At the DFT (r2SCAN) level, Cs2ReF7 in C2/c shows a density of 5.24 g/cm³, an energy above competing phases of 4 meV/atom and a cohesive energy of 4.23 eV/atom.
At the DFT (r2SCAN) level, PrThPd6 in P4/mmm shows a width of the clear window above the lowest plasmon of 0.46 eV, a width of the hyperbolic range of photon energy of 0.00 eV, a chroma C* of 1, a lightness L* of 77, a redness a* of 0.00 and a yellowness b* of -1.
According to DFT (r2SCAN), tetragonal Tm-Zn-Sn compound TmZnSn₂ in P4/nmm has a bulk modulus of 70 GPa.
At the DFT (r2SCAN) level, cubic Fe-Co compound Fe₉Co₇ in Pm3̄m shows a shear modulus of 120 GPa and a Young's modulus of 300 GPa.
At the r²SCAN+rVV10 level, the (100) surface of SnGeO4 in I-4 shows a surface energy of 0.70 J/m2.
According to DFT (r2SCAN), rhombohedral ordered MgTe₀.₂₅Se₀.₇₅ in R3m has a shear modulus of 17 GPa and a Young's modulus of 44 GPa.
At the Boltzmann equation in r²SCAN level, Ga2O3 in Pbcn shows a share of the lattice thermal conductivity that is tunnelling between modes at 300 K by the Boltzmann equation in r2SCAN of 7.00 %, a ratio of the best direction's lattice thermal conductivity to the worst's at 300 K by the Boltzmann equation in r2SCAN of 1.13, a lattice thermal conductivity in its worst direction at 300 K by the Boltzmann equation in r2SCAN of 8.93 W/(m K), a mean width of the phonons, as a share of their frequency, at 300 K by the Boltzmann equation in r2SCAN of 2.10 %, a mean lattice thermal conductivity at 300 K by the Boltzmann equation in r2SCAN of 9.49 W/(m K) and a mean lattice thermal conductivity in r2SCAN at 300 K in grains of 20 nm of 4.42 W/(m K). In the lab, Ga2O3 (β, C2/m) shows a thermal conductivity of 0.2 W/(cm K).
According to DFT (r2SCAN), tetragonal Lu-Sn compound Lu₁₁Sn₁₀ in I4/mmm has a density of 9.61 g/cm³, an energy above competing phases of -3 meV/atom, a cohesive energy of 4.53 eV/atom and a states at Fermi level of 0.55 per eV per atom.
At the DFT (r2SCAN) level, orthorhombic calcium metagermanate in Pbca shows a net moment of 0.00 μB/atom.
At the DFT (r2SCAN) level, a (312)-oriented tetragonal hafnium germanide Hf₂Ge surface in I4/mcm shows a work function of 3.87 eV.
According to phonons at Γ and the response to a field (r²SCAN+rVV10), tetragonal Al₂SbSe₄ in P4/nnc has a static permittivity, as AMSET was given it of 18.6 and a polar phonon's effective energy of 25 meV.
At the DFT (r2SCAN) level, wolframite-type zinc tungstate shows a density of 7.90 g/cm³, an energy above competing phases of -55 meV/atom and a cohesive energy of 5.59 eV/atom. Experimentally, it has a density of 7.87 g/cm³.
According to Boltzmann equation in r²SCAN+rVV10, trigonal sodium platinum carbide Na₂PtC₂ in P3̄m1 has a share of the lattice thermal conductivity that is tunnelling between modes at 300 K by the Boltzmann equation in r2SCAN of 2.73 %, a ratio of the best direction's lattice thermal conductivity to the worst's at 300 K by the Boltzmann equation in r2SCAN of 9.78, a lattice thermal conductivity in its worst direction at 300 K by the Boltzmann equation in r2SCAN of 2.33 W/(m K), a mean width of the phonons, as a share of their frequency, at 300 K by the Boltzmann equation in r2SCAN of 2.88 % and a mean lattice thermal conductivity at 300 K by the Boltzmann equation in r2SCAN of 9.15 W/(m K).
At the r²SCAN+rVV10 level, monoclinic bismuth sulfide Bi₅S₇ in C2/m shows a spin polarisation of the current, negative for the minority spin of 0.00 %, a root-mean-square Fermi velocity of 4.52 10⁵ m/s, a lowest plasma frequency of any direction of 1.20 eV, a resistivity times mean free path of 36.5 10⁻¹⁶ Ω m², a resistivity times mean free path, along the best axis of 24.6 10⁻¹⁶ Ω m² and a resistivity times mean free path, along the worst axis of 110.9 10⁻¹⁶ Ω m².
At the DFT (r2SCAN) level, a (130)-oriented orthorhombic scandium platinum silicide ScPt₂Si surface in Cmcm shows a surface energy of 1.59 J/m2.
According to r²SCAN+DMFT at 600 K with a fixed double counting, Co2ZnGa in I4/mmm (remark: with mostly assumed scattering) has a paramagnet's electronic thermal conductivity at 600 K by DMFT of 41.0 W/(m K).
According to DFT (r2SCAN), monoclinic yttrium copper telluride YCuTe₂ in P2/m has a density of 6.04 g/cm³, an energy above competing phases of 25 meV/atom and a cohesive energy of 4.20 eV/atom.
At the DFT (r2SCAN) level, rhombohedral NiGeF₆ in R3̄ shows a mean linear thermal expansion at 300 K in the full quasi-harmonic approximation by r2SCAN of 22.8 10⁻⁶/K, a share of the positive part of the expansion at 300 K that modes with a negative Grüneisen parameter cancel, by r2SCAN of 0.00 %, a lowest thermal expansion in any direction at 300 K by r2SCAN of 4.3 10⁻⁶/K and a highest thermal expansion in any direction at 300 K by r2SCAN of 28.1 10⁻⁶/K.
At the r²SCAN+U level, a (110)-oriented α-nickel molybdate surface in C2/m shows a surface energy of 0.54 J/m2.
At the rev-vdW-DF2 level, Ba3Cu3Si2 in R-3m shows a calculated band gap of 0.00 eV.
According to the bands' velocities (r²SCAN, with PBEsol's spin-orbit correction), orthorhombic Ba-Sn compound Ba₃Sn₅ in Cmcm has a plasma energy in r2SCAN of 2.01 eV.
According to phonons alone in r²SCAN, at 300 K, Nb2VC2 in R3m (spin-orbit: if heavy) has a phonon-limited resistivity at 300 K of 18.12 μΩ cm and a mean free path of electrons at 300 K in r2SCAN, with any correction for spin-orbit coupling of 6.9 nm.
According to DFT (r2SCAN), a (111)-oriented orthorhombic Na-Pr-Pb compound NaPrPb surface in Pnma has a surface energy of 0.69 J/m2.
At the DFT (r2SCAN) level, Pt2Bi3Sb in P21 shows a ratio of the second-greatest to the greatest of the three principal plasma energies of 0.94, a share of sunlight that a flat surface absorbs of 38 %, a plasmonic quality −ε1/ε2 at 1550 nm of 0.00, a reflectance at 1550 nm of 59 % and a contrast of the reflectance between polarisations at 1550 nm of 1 points.